Simulation summary

GGA-PBEsol gives AgFeO2 in C2/c a density of states N(E) averaged over approximately E<sub>F</sub> ± 0.2 eV of 0.745 states/eV per atom, an electron spin polarization in an energy window around E<sub>F</sub> of -87.61 % and a maximum spin magnetic moment on a single atom of 0.977 μ_B. vdW-DF-C09 predicts that V<sub>O</sub><sup>×</sup> (site 3 of 4) in Nb<sub>2</sub>ZrMgO<sub>8</sub> in P2 (calculated in a cell of 48 atoms) has a total spin magnetic moment of the cell of 0.000 μ_B and a maximum spin magnetic moment on a single atom of 0.591 μ_B. HISS+SOC predicts that FeMoV<sub>2</sub> in Fm-3m has a density of states N(E) averaged over approximately E<sub>F</sub> ± 0.2 eV of 0.225 states/eV per atom. GGA-PBEsol gives V<sub>Ce</sub><sup>×</sup> in rock-salt cerium nitride (calculated in a cell of 32 atoms) a mean outward relaxation of the nearest neighbours around the defect of 0.208 Å and a maximum atomic displacement in the host lattice of 0.208 Å. GGA-PBEsol gives W<sub>In</sub> in D022 InPd<sub>3</sub> (on 1 of 8 sublattice sites) a density of states N(E) averaged over approximately E<sub>F</sub> ± 0.4 eV of 0.530 states/eV per atom. mBEEF predicts that H substituting for O in Bi2O2Te in I4/mmm (25% H) (remark: doubtful: the average over energy may be far from the value at the Fermi level itself, and can even change the other way) has a density of states N(E) averaged over approximately E<sub>F</sub> ± 0.4 eV of 0.322 states/eV per atom. HSE predicts that Pb substituting for In in InAl4AsSb4 in R3m (1 in 4) has a substitutional energy of 1.29 eV. LDA+U predicts that Gd<sub>In</sub> in zinc-blende indium antimonide in F-43m (on 1 of 16 sublattice sites) (remark: doubtful) has a total spin magnetic moment of the cell of 7.242 μ_B and a maximum spin magnetic moment on a single atom of 6.951 μ_B. r2SCAN+D3(BJ) gives the (010) InRh<sub>3</sub>Mg<sub>2</sub> surface in Cmmm (t<sub>film</sub> = 13.2 Å) a density of states N(E) averaged over approximately E<sub>F</sub> ± 0.2 eV of 0.484 states/eV per atom. r2SCAN+SOC predicts that the (110) surface of YScAgCu in P4mm (4.8 Å film) (remark: doubtful: it includes the strain energy of another functional's geometry) has a surface energy σ of 1.15 J/m^2. HISS+SOC gives the (11-20) CsO<sub>3</sub>Br surface in R3m (t<sub>film</sub> = 12.9 Å) (remark: doubtful: it includes the strain energy of another functional's geometry) a surface energy σ of 0.15 J/m^2. r²SCAN predicts that PdCr<sub>3</sub> in Pm-3n has a length of lattice vector a of 4.611 Å, a density of 8.889 g/cm³, an average nearest-neighbor distance ⟨d<sub>NN</sub>⟩ of 2.374 Å and a mean nearest-neighbour (NN) distance of palladium for a coordination number of 12 of 2.578 Å. GGA-PBEsol predicts that PdNi3In6 in P3m1 has a V/N of 17.9 A^3/atom. GGA-PBEsol gives Al<sub>2</sub>Pt<sub>3</sub>Sc in P6<sub>3</sub>/mmc a bulk elastic modulus of 173 GPa. r²SCAN predicts that the (100) SnKH surface in Ama2 (t<sub>film</sub> = 9.3 Å) has a calculated electronic band gap of 0.33 eV. sX-LDA gives the (11-20) GaCaLiF<sub>6</sub> surface in P312 (t<sub>film</sub> = 10.2 Å) a calculated lowest direct bandgap of 7.577 eV. r²SCAN gives Al<sub>9</sub>WNbTa in Fmm2 a length of lattice vector a of 5.403 Å, a length of lattice vector b of 8.439 Å and a lattice constant c of 16.21 Å. GGA-PBEsol gives the (11-20) CoFe<sub>2</sub>Mn surface in P-6m2 (t<sub>film</sub> = 4.9 Å) a WF of 3.97 eV. r²SCAN gives V<sub>W</sub><sup>×</sup> (next to 2 Se, 4 Te and 2 W) in a sheet of W<sub>2</sub>SeTe<sub>3</sub> (calculated in a cell of 36 atoms) a thickness excluding van der Waals radii of 3.955 Å, a mean outward relaxation of the nearest neighbours around the defect of -0.002 Å and a maximum atomic displacement in the host lattice of 0.401 Å. GGA-PBEsol predicts that V<sub>Si</sub><sup>×</sup> in Hf<sub>3</sub>SiC in Cmcm (calculated in a cell of 30 atoms) has a density of states N(E) averaged over approximately E<sub>F</sub> ± 0.4 eV of 0.595 states/eV per atom. HISS+SOC predicts that the (100) BiCdBaF surface in P4/nmm (t<sub>film</sub> = 6.9 Å) has an E<sub>vac</sub> − E<sub>VBM</sub> of 3.07 eV. rMS-RPBEl predicts that Ru<sub>3</sub>OsTa<sub>4</sub> in C2 has a density of states N(E) averaged over approximately E<sub>F</sub> ± 0.4 eV of 0.674 states/eV per atom. MACE-MPA-0 (machine-learned potential) gives Ni<sub>3</sub>Sb in Pm-3m a formation energy from the elements of -0.14 eV atom⁻¹. In experiments on Ni3Sb (δ, Pmmn), the formation enthalpy is -75.3 kJ/mol. GGA-PBEsol gives a neutral Ta-on-Nb antisite (site 2 of 2) in Ta3Nb2CrC6 in P3m1 (48-atom cell, from the pure elements) a defect formation enthalpy ΔH<sub>f</sub> of -0.12 eV. GGA-PBEsol gives Pd2NiAu in P4/mmm a magnetization M of 0.33 Bohr magnetons per atom. r²SCAN predicts that copper aluminate spinel has a density of states N(E) averaged over approximately E<sub>F</sub> ± 0.4 eV of 0.426 states/eV per atom, an electron spin polarization in an energy window around E<sub>F</sub> of -97.09 % and a maximum spin magnetic moment on a single atom of 0.672 μ_B. HSE12 predicts that the (100) surface of actinium oxybromide (AcOBr) in P4/nmm (t<sub>film</sub> = 6.4 Å) has an E<sub>vac</sub> − E<sub>VBM</sub> of 6.08 eV. GW (G0W0 from r2SCAN) gives a two-dimensional (2D) nanosheet of ScSeCl in Pmmn (layer count 2) a calculated lowest direct bandgap of 3.345 eV. r²SCAN gives V<sub>Cl</sub><sup>×</sup> (site 2 of 2) in Tl<sub>2</sub>CuAgCl<sub>6</sub> in I4/mmm (30-atom cell, chemical potentials of the pure elements) (remark: doubtful: the cell's symmetry or starting geometry may have kept it from a lower structure) a defect formation enthalpy ΔH<sub>f</sub> of 1.17 eV. HSE12s gives V<sub>Se</sub><sup>×</sup> in a sheet of Hf<sub>5</sub>S<sub>8</sub>Se<sub>2</sub> (calculated in a cell of 30 atoms) a calculated largest E<sub>g</sub> near the Fermi energy of 1.650 eV, a calculated HOMO-LUMO energy gap ΔE<sub>HL</sub> of 0.000 eV and a maximum spin magnetic moment on a single atom of 0.197 μ_B. GGA-PBEsol gives In<sub>3</sub>Se<sub>2</sub>S<sub>2</sub> in Imma a density of states N(E) averaged over approximately E<sub>F</sub> ± 0.4 eV of 0.312 states/eV per atom and a largest normal-mode wavenumber at the simulation cell's Brillouin-zone center of 263.6 cm⁻¹. HSEsol gives the (11-20) surface of wurtzite CdO in P63mc (7.2 Å film) an electron affinity of 5.07 eV.